Calculations on SnIn3Ag4Sb4 [Pm, #6] with DFT-r2SCAN yield a volume per atom of 24 Å^3/atom.

With DFT-HSE06, we obtain for AlB2 (aluminum diboride) [P6/mmm, #191] a volume per atom of 8 Å^3/atom.

With RS-DDH, we obtain for Zn2CdTe3 [P3m1, #156] a computed bandgap energy of 1.7 eV.

Calculations on Sn2MgSe2Te [P3m1, #156] with DFT-r2SCAN yield a computed bandgap energy of 0.0 eV.

Calculations on InAl3PAs3 [Pmm2] (at 4 GPa) with evGW@r2SCAN yield a computed smallest direct gap of 2.166 eV.

With r2SCAN+D3(BJ)-ATM, we obtain for Sr4Sb2O [I4mm, #107] a computed smallest direct gap of 1.475 eV.

Calculations on SnGeSi4 [P3m1, #156] (+0.8% uniaxial strain along [0001]) with DFT-PBEsol (remark: without LO-TO splitting) yield a maximum zone-center phonon frequency (no LO-TO splitting) of 474 1/cm.

With DFT-PBEsol, we obtain for Ca2BaO3 [Immm, #71] a lowest Γ-point phonon frequency excluding acoustic modes (imaginary reported as negative) of -144.9 1/cm, a ⟨ε_∞⟩ of 4.024 and a direction-averaged n(0) of 2.006.

With DFT-PBEsol, we obtain for Ca2MgAsSb [Cmc21] (at 4 GPa) a computed bandgap energy of 0.7 eV.

With HSE03+SOC, we obtain for ZrSe3 (zirconium triselenide) [P21/m, #11] (+1.5% biaxial strain in the (001) plane) a computed bandgap energy of 1.0 eV. When unstrained ZrSe3 (ZrSe3 type, P21/m) is measured, the optical gap is 1.25 eV.

Calculations on Sn2La [I41/amd, #141] with MACE-MPA-0 (machine-learned potential) yield a volume per atom of 31 Å^3/atom.

With DFT-HSE06, we obtain for Li2Na2Cs4TeSe3 [Fmm2, #42] (at 6 GPa) a maximum distance from Se to its first-shell neighbors of 2.712 Å and a relative volume change of -18.50 %.

With DFT-r2SCAN, we obtain for AlB2N2P [I-4m2, #119] (+3% uniaxial strain along [110]) (remark: without LO-TO splitting) a maximum zone-center phonon frequency (no LO-TO splitting) of 940 1/cm.

Calculations on CsRbAg2S2 [P4mm] with vdW-DF2 yield an effective mass of electrons of 0.19 m₀.

With DFT-r2SCAN, we obtain for Ce2PdZnO6 [R-3] (remark: without LO-TO splitting) a maximum zone-center phonon frequency (no LO-TO splitting) of 538 1/cm.

With PBEsol on HSE06 bands+SOC, we obtain for PbIrNb [F-43m, #216] a directionally averaged electron mobility at 300 K of 403.9 cm²/(V s) and a 300 K hole mobility μ_p, avg. over crystal directions of 95.80 cm²/(V s).